Computed values

Task: estimate the r2SCAN result for La5Ge3 in P63/mcm.
Answer: density 6.17 g/cm³, energy above competing phases 39 meV/atom, cohesive energy 4.72 eV/atom and states at Fermi level 0.68 per eV per atom

Q: What does HSE06 give for Bi2WSiO8 in I-4?
A: The calculated least direct gap is 3.34 eV.

Task: estimate the r²SCAN, of the electrons alone, at long wavelengths result for NaAlSiO4 in P213.
Answer: birefringence 0.000 and refractive index 1.493
In the lab, NaAlSiO4 (nepheline, P63) shows a size of the birefringence of 0.004. In the lab, NaAlSiO4 (nephelite, P63) shows a refractive index of 1.537 (at 589 nm, single value).

Q: What does r2SCAN give for SbPO4 in P21/m?
A: The density is 4.29 g/cm³, the energy above competing phases is -71 meV/atom and the cohesive energy is 4.91 eV/atom.
In experiments on it, the density is 4.45 g/cm³ (X-ray density).

Q: What does r2SCAN give for Ba7Mg in P4/mmm?
A: The volume is 61 Å³/atom.

Task: estimate the r2SCAN result for ordered Cs0.5K0.5O in P63/mmc.
Answer: net magnetic moment 0.0 μB/atom

Q: What does anisotropic Eliashberg theory in PBEsol give for LaIrAlSi in Cmcm?
A: The superconducting temperature by anisotropic Eliashberg theory is 3.9 K.

Task: estimate the r2SCAN result for Ba(N3)2 in C2/m.
Answer: static dielectric constant 7
In experiments on Ba(N3)2 (P21/m), the static permittivity is 7.7.

Task: estimate the r2SCAN result for Ra2NiPdH6 in I4/mmm.
Answer: density 7.40 g/cm³, energy above competing phases 17 meV/atom and cohesive energy 3.01 eV/atom

Q: What does r²SCAN, from the optical spectrum give for Nb3Sb in Pm-3n?
A: The plasma energy of the free electrons is 2.43 eV.

Q: What does an optimally tuned hybrid (PBE-based) give for Li6BeO4 in Cmcm?
A: The calculated excess of the least direct gap over the band gap, by the optimally tuned hybrid is 0.00 eV, the tuned share of exact exchange at short range is 35.1 % and the spread of the Wannier function that it's tuned on is 0.90 Å².

Q: What does a calculation of effective masses (r²SCAN on HSE06's structure, without spin-orbit coupling) give for Li5Cd2O4 in P2/c?
A: The hole mass in the lightest direction is 0.75 mₑ, the holes' distance to the next band at their edge is 1.47 eV, the electrons' least distance to the next band, among the states near their edge is 0.46 eV, the holes' least distance to the next band, among the states near their edge is 1.24 eV, the distance from the electrons' edge to the other spin's is 0.00 eV and the distance from the holes' edge to the other spin's is 0.00 eV.